First-principles data

According to r²SCAN+SOC, HfPo in F-43m (remark: doubtful) has a mean Fermi velocity ⟨v_F⟩ of 2.342 10⁵ m/s.

At the HSE06 level, ScSb in Pm-3m (remark: doubtful) shows a mean Fermi velocity ⟨v_F⟩ of 3.109 10⁵ m/s.

At the revTPSS level, NiAg3 in I4/mmm shows a mean Fermi velocity ⟨v_F⟩ of 5.368 10⁵ m/s.

At the TM level, RuPd3 in Pm-3m (lattice parameters set to FePd3 values) (remark: doubtful) shows a mean Fermi velocity ⟨v_F⟩ of 3.389 10⁵ m/s.

According to r²SCAN+D3(BJ), B19 WIr (+1.2% axial strain in the [001] direction) (remark: doubtful) has a mean Fermi velocity ⟨v_F⟩ of 5.582 10⁵ m/s.

According to r²SCAN+D3(BJ), InBi2 in P6/mmm (remark: doubtful) has a mean Fermi velocity ⟨v_F⟩ of 10.87 10⁵ m/s.

According to LDA, α-Hg in R-3m (remark: doubtful) has a mean Fermi velocity ⟨v_F⟩ of 13.38 10⁵ m/s.

According to optB86b-vdW, HgTe in P63/mmc (remark: doubtful) has a mean Fermi velocity ⟨v_F⟩ of 3.031 10⁵ m/s.

At the MS0 level, MgAl in C2/m (remark: doubtful) shows a mean Fermi velocity ⟨v_F⟩ of 10.59 10⁵ m/s.

At the r2SCAN level, HfZrN2 in P-6m2 (starting from the P3m1 structure) (remark: doubtful) shows a mean Fermi velocity ⟨v_F⟩ of 4.725 10⁵ m/s.

According to LDA, Hf2FeMg in P4/mmm (remark: doubtful) has a mean Fermi velocity ⟨v_F⟩ of 2.709 10⁵ m/s.

According to r2SCAN, AlGa2 in I4/mmm (lattice parameters set to InGa2 values) (remark: doubtful) has a mean Fermi velocity ⟨v_F⟩ of 11.12 10⁵ m/s.

According to LDA, Sb in R-3m (remark: doubtful) has a mean Fermi velocity ⟨v_F⟩ of 5.193 10⁵ m/s.

According to PBEsol, Fe2NiPd in P4/mmm (remark: doubtful) has a mean Fermi velocity ⟨v_F⟩ of 4.753 10⁵ m/s.

At the HSE06 level, CaAl2 in R-3m (remark: doubtful) shows a mean Fermi velocity ⟨v_F⟩ of 9.876 10⁵ m/s.

At the PBEsol level, NiAs-type ScTe (-0.8% axial strain in the [11-20] direction) (remark: doubtful) shows a mean Fermi velocity ⟨v_F⟩ of 3.137 10⁵ m/s.

According to PBEsol, WC in P63/mmc (remark: doubtful) has a mean Fermi velocity ⟨v_F⟩ of 3.615 10⁵ m/s.

According to r2SCAN, Ni2CuGa in P4/mmm (remark: doubtful) has a mean Fermi velocity ⟨v_F⟩ of 4.021 10⁵ m/s.

According to LDA, ZrIr2Co in P4/mmm ((100) plane strained biaxially by -2.4%) has a mean Fermi velocity ⟨v_F⟩ of 3.937 10⁵ m/s, a strain energy of 23.09 meV atom⁻¹ and a mean in-plane stress (negative in compression) of -11.53 GPa.

According to r²SCAN+SOC, CaIn2Sb in P4/mmm (remark: doubtful) has a mean Fermi velocity ⟨v_F⟩ of 7.935 10⁵ m/s.

At the LDA level, MgIn in C2/m (remark: doubtful) shows a mean Fermi velocity ⟨v_F⟩ of 10.88 10⁵ m/s.

According to rSCAN, RuNi3 in Pm-3m (remark: doubtful) has a mean Fermi velocity ⟨v_F⟩ of 2.561 10⁵ m/s.

At the LDA level, L12 FePd3 (P = 5 GPa) (remark: doubtful) shows a mean Fermi velocity ⟨v_F⟩ of 2.475 10⁵ m/s.

At the SCAN+rVV10 level, AuAg in P4/nmm (remark: doubtful) shows a mean Fermi velocity ⟨v_F⟩ of 10.43 10⁵ m/s.